r2SCAN+rVV10 run on amorphous SiO2 of ordinary density, built by bond switching, one H2O molecule, at one cell's lowest site, centred 2.32 Å from the nearest atom of the undisturbed glass, closest contact H to O 1.85 Å, at rest (remark: the glass is a bond-switching model) finished: harmonic wavenumber of the guest with the glass held still (highest mode) = 3660 cm-1, harmonic wavenumber of the guest with the glass held still (2nd highest mode) = 3560 cm-1, harmonic wavenumber of the guest with the glass held still (3rd highest mode) = 1540 cm-1, harmonic wavenumber of the guest with the glass held still (4th highest mode) = 820 cm-1, harmonic wavenumber of the guest with the glass held still (5th highest mode) = 630 cm-1, harmonic wavenumber of the guest with the glass held still (6th highest mode) = 510 cm-1
r2SCAN+rVV10 run on H-free amorphous silicon oxycarbide with 9 at.% C (Si42C10O64 model), one CH4 molecule, bottleneck in one glass cell, saddle-point geometry, ring composition 10 Si + 1 C + 9 O, center-to-nearest-atom distance 2.34 Å in the unperturbed host, shortest contact r(H···O) = 2.04 Å (remark: the glass is a bond-switching model) finished: harmonic wavenumber of the guest with the glass held still (13th highest mode) = 290 cm-1, harmonic wavenumber of the guest with the glass held still (14th highest mode) = 230 cm-1
r2SCAN+rVV10 run on amorphous Ga2O3, one H2O molecule, at one cell's lowest site, centred 2.24 Å from the nearest atom of the undisturbed glass, closest contact H to O 1.45 Å, at rest (remark: a learned potential made the glass; bonds of the glass change; for the intact gas, which may also react with the glass; a lower site may be missing) finished: harmonic wavenumber of the guest with the glass held still (7th highest mode) = 530 cm-1, harmonic wavenumber of the guest with the glass held still (8th highest mode) = 430 cm-1, harmonic wavenumber of the guest with the glass held still (9th highest mode) = 230 cm-1
r2SCAN+rVV10 run on FSG dielectric (SiOF) with [F] = 7 at.% (Si36F8O68), one Xe atom, most stable site in a single supercell, center 3.3 Å from the nearest unperturbed host atom, shortest guest–host distance d(Xe–F) = 3.36 Å, static (remark: the glass is a bond-switching model) finished: harmonic wavenumber of the guest with the glass held still (highest mode) = 50 cm-1, harmonic wavenumber of the guest with the glass held still (2nd highest mode) = 40 cm-1, harmonic wavenumber of the guest with the glass held still (3rd highest mode) = 30 cm-1
r2SCAN+rVV10 run on amorphous Nb2O5, one He atom, at one cell's bottleneck, in a ring of 7 Nb and 7 O atoms, centred 1.98 Å from the nearest atom of the undisturbed glass, closest contact He to O 2.12 Å, at the transition state (remark: a learned potential made the glass) finished: harmonic wavenumber of the guest with the glass held still (highest mode) = 650 cm-1, harmonic wavenumber of the guest with the glass held still (2nd highest mode) = 480 cm-1
r2SCAN+rVV10 run on a-Si:H (10% H, H12Si108 cell), one NH3 molecule, at rest in the lowest-energy site of one cell, centered 2.73 Å from the nearest atom of the pristine glass, shortest H–H contact 1.85 Å (remark: a learned potential made the glass; bonds of the glass change) finished: harmonic wavenumber of the guest with the glass held still (7th highest mode) = 780 cm-1, harmonic wavenumber of the guest with the glass held still (8th highest mode) = 760 cm-1, harmonic wavenumber of the guest with the glass held still (9th highest mode) = 400 cm-1, harmonic wavenumber of the guest with the glass held still (10th highest mode) = 210 cm-1, harmonic wavenumber of the guest with the glass held still (11th highest mode) = 180 cm-1, harmonic wavenumber of the guest with the glass held still (12th highest mode) = 170 cm-1
r2SCAN+rVV10 run on Si30C10O55H30 supercell representing OSG (SiCOH) with 1 terminal methyl per 3 Si, one Ne atom, at the top of the barrier in one periodic cell's bottleneck, closest contact 2.22 Å between Ne of the gas and H of the glass, opening centred 2.05 Å from the nearest atom of the undisturbed structure (remark: the glass is a bond-switching model) finished: harmonic wavenumber of the guest with the glass held still (highest mode) = 120 cm-1, harmonic wavenumber of the guest with the glass held still (2nd highest mode) = 60 cm-1
r2SCAN+rVV10 run on borophosphosilicate glass (Si28B6P4O75, B:P:Si = 3:2:14), one Kr atom, bottleneck in one glass cell, saddle-point geometry, ring composition 5 Si + 2 B + 7 O, center-to-nearest-atom distance 2.01 Å in the unperturbed host, shortest contact r(Kr···O) = 2.63 Å (remark: the glass is a bond-switching model; bonds of the glass change; counted from a lower form of the glass) finished: harmonic wavenumber of the guest with the glass held still (highest mode) = 210 cm-1, harmonic wavenumber of the guest with the glass held still (2nd highest mode) = 150 cm-1